MgZrTeO6 (space group P312), +2% (11-20) biaxial strain by HSE06 (remark: without LO-TO splitting) => highest Γ-point phonon frequency 693 1/cm